DFT results

* otherwise H-covered Si(001) with a (2×1) reconstruction, reaction Ga(C2H5)3(g) → Ga(C2H5)2* + C2H5* (dissociative adsorption) at the two atoms of one dimer (bare Si and bare Si), in-plane supercell area 2.36 nm²: r2SCAN+rVV10 (remark: this method missed its lab check on barriers; no saddle was found; the barrier from the intact adsorbed state is unknown) barrier height with respect to the start of the path 0.00 eV
* methylated a-SiO₂ (SiOCH model) with 2.8 Si-CH₃ and 1.4 OH per nm², reaction Ru(cymene)(chd) → Ru(cymene)* + chd (Ru(cymene)(chd) = (1,3-cyclohexadiene)(p-cymene)ruthenium), in-plane cell area 1.45 nm²: rev-vdW-DF2//r2SCAN+rVV10 (remark: r2SCAN+rVV10 missed its lab check on barriers; a higher saddle may lie on the way; a lower path may exist; one patch of a glass that a learned potential made; the slab may have a lower form) barrier height measured from the adsorbed state 3.59 eV, ETS relative to the separated reactants 2.80 eV